Calculated properties

r2SCAN+rVV10 with HSE06 band edges run on As1 Ba2 Br1 Se3 (Pnma), O_Br center (remark: further charges may be stable) finished: number of unpaired electrons (q = 0) = 1, number of unpaired electrons (q = -1) = 0.00
DFT-HSE06 run on Ba2 Ca1 O6 Te1 (Fm-3m), F_O center finished: trap level E_t − E_v (-1/+1) = 3.63 eV, trap depth E_c − E_t (-1/+1) = 1.59 eV
DFT-HSE06 run on (010) Ag2 O4 Si1 Zn1 surface (Pc), top layer O, then AgZnO, from the bulk band edges finished: electron affinity χ = 4.65 eV
DFT-HSE06 run on (001) C8H4O4Sn surface (C2), top layer H, then H and C, from the bulk band edges finished: VBM depth below vacuum = 5.62 eV
DFT-HSE06 run on (100) O9 P2 Ti2 surface (P-1), top layer O, then O, from the bulk band edges finished: VBM depth below vacuum = 9.99 eV
DFT-r2SCAN run on (101) In1 Mg7 surface (I4/mmm), top layer half a plane of In, then Mg finished: work function φ = 3.76 eV
r2SCAN with HSE06 band edges run on Ba1 F6 Hf1 (Cmme), S_F center, Wyckoff site 8m, x = 0, y = 0.07, z = 0.16 (remark: further charges may be stable) finished: number of unpaired electrons (q = +3) = 0.00, number of unpaired electrons (q = +1) = 0.00, number of unpaired electrons (q = 0) = 1, number of unpaired electrons (q = -1) = 0.00
r2SCAN with HSE06 band edges run on Al2 Ca1 F2 O8 Sr5 (Fmm2), Cr_Al center finished: trap level E_t − E_v (+2/+3) = 0.56 eV, trap depth E_c − E_t (+2/+3) = 5.43 eV, trap level E_t − E_v (+1/+2) = 1.57 eV, trap depth E_c − E_t (+1/+2) = 4.42 eV, trap level E_t − E_v (0/+1) = 3.27 eV, trap depth E_c − E_t (0/+1) = 2.73 eV